Simulation summary

Within RPBE, Co_5 on Ru(0001)-(2×2)-O (0.25 ML, hcp sites) (lowest form found, unreacted with the surface) (remark: the same calculation in r2SCAN+rVV10 missed its lab check; a larger cell may hold a lower, longer shape; rests on an intact structure that is metastable against reacting with the surface) is found to have an energy to remove one atom from the cluster as an isolated adatom of 0.71 eV.
Within r2SCAN+rVV10, W_6 on single-layer WS$_2$ (lowest form found, unreacted with the surface) (remark: this method missed its lab check; rests on an intact structure that is metastable against reacting with the surface) is found to have an energy to remove one atom from the cluster as an isolated adatom of 5.48 eV, a fragmentation energy into adsorbed clusters of 4 and 2 atoms of 6.65 eV and a fragmentation energy into adsorbed clusters of 3 and 3 atoms of 7.88 eV.
Within rev-vdW-DF2, a 6-atom Co cluster on α-cristobalite SiO2(101) with 4.9 F per nm² (lowest form found, unreacted with the surface) (remark: the same calculation in r2SCAN+rVV10 missed its lab check; rests on an intact structure that is metastable against reacting with the surface; a cluster changed between flat and heaped in this method) is found to have an energy to remove one atom from the cluster as an isolated adatom of 4.12 eV, a fragmentation energy into adsorbed clusters of 4 and 2 atoms of 4.64 eV and a fragmentation energy into adsorbed clusters of 3 and 3 atoms of 4.71 eV.
a 5-atom Al cluster on bare GaAs(110) (lowest form found, unreacted with the surface) was studied in r2SCAN+rVV10 (remark: this method missed its lab check; may include a change of the surface itself; the flat form isn't level), where its energy to remove one atom from the cluster as an isolated adatom equals 0.80 eV.
Within DFT (PBEsol), Ni_4 on clean β-Mo$_2$N(001) (lowest form found, unreacted with the surface) (remark: the same calculation in r2SCAN+rVV10 missed its lab check; rests on an intact structure that is metastable against reacting with the surface) is found to have an energy to remove one atom from the cluster as an isolated adatom of 0.24 eV.
Within r2SCAN+rVV10, Al_5/θ-TaN(0001):NH (1 ML, on the next N sites) (lowest form found, unreacted with the surface) (remark: this method missed its lab check; rests on an intact structure that is metastable against reacting with the surface; the program warned about an electronic state; the slab's magnetism may be an artefact; an idealized termination) is found to have an energy to remove one atom from the cluster as an isolated adatom of -0.73 eV.
Cu_4 on single-layer WSe$_2$ (lowest form found, unreacted with the surface) was studied in r2SCAN+rVV10 (remark: this method missed its lab check; the program warned about an electronic state), where its energy to remove one atom from the cluster as an isolated adatom equals 1.50 eV.
Within r2SCAN+rVV10, a 6-atom Ni cluster on the bare NiAl(110) surface (lowest form found, unreacted with the surface) (remark: this method missed its lab check; the program warned about an electronic state) is found to have an energy to remove one atom from the cluster as an isolated adatom of 0.68 eV.
Ag_6 on fully CH$_3$-terminated Si(111) (one CH$_3$ on each top Si atom) (lowest form found, unreacted with the surface) was studied in r2SCAN+rVV10 (remark: this method missed its lab check; the program warned about an electronic state), where its energy to remove one atom from the cluster as an isolated adatom equals 2.35 eV.
Within rev-vdW-DF2, a 3-atom Ti cluster on a free monolayer of MoS2, with one top S in 16 missing (lowest form found, unreacted with the surface) (remark: the same calculation in r2SCAN+rVV10 missed its lab check; each separated part has a vacancy of its own; rests on an intact structure that is metastable against reacting with the surface; the flat form isn't level) is found to have an energy to remove one atom from the cluster as an isolated adatom of -1.78 eV.
Ru_6/hydroxylated α-Al$_2$O$_3$(0001) with 15.3 μ-OH per nm² (lowest form found, unreacted with the surface) was studied in r2SCAN+rVV10 (remark: this method missed its lab check; rests on an intact structure that is metastable against reacting with the surface; the program warned about an electronic state), where its energy to remove one atom from the cluster as an isolated adatom equals 4.29 eV.
a 6-atom Al cluster on the bare MgO(100) surface (lowest form found, unreacted with the surface) was studied in r2SCAN+rVV10 (remark: this method missed its lab check; the program warned about an electronic state), where its energy to remove one atom from the cluster as an isolated adatom equals 1.29 eV.
Au_5 cluster adsorbed on W(110) (lowest form found, unreacted with the surface) was studied in DFT (PBEsol) (remark: the same calculation in r2SCAN+rVV10 missed its lab check; a larger cell may hold a lower, longer shape), where its energy to remove one atom from the cluster as an isolated adatom equals 0.20 eV.
Within DFT (PBEsol), Pt_5 on TiN(111) whose next N layer is fully replaced by O (lowest form found, unreacted with the surface) (remark: the same calculation in r2SCAN+rVV10 missed its lab check; a larger cell may hold a lower, longer shape; rests on an intact structure that is metastable against reacting with the surface; a cluster changed between flat and heaped in this method; an idealized termination; the flat form isn't level) is found to have an energy to remove one atom from the cluster as an isolated adatom of 2.52 eV.
Within r2SCAN+rVV10, a 6-atom Ta cluster on bare TiC(100) (lowest form found, unreacted with the surface) (remark: this method missed its lab check; a larger cell may hold a lower, longer shape; rests on an intact structure that is metastable against reacting with the surface; the program warned about an electronic state) is found to have an energy to remove one atom from the cluster as an isolated adatom of 1.94 eV and a fragmentation energy into adsorbed clusters of 3 and 3 atoms of 2.87 eV.
Al 5-mer on clean Ge(100) reconstructed p(2×2) with buckled dimers (lowest form found, unreacted with the surface) was studied in rev-vdW-DF2 (remark: the same calculation in r2SCAN+rVV10 missed its lab check; an atom lies within the surface; a much lower form may have been missed; rests on an intact structure that is metastable against reacting with the surface; the flat form isn't level), where its energy to remove one atom from the cluster as an isolated adatom equals 0.92 eV.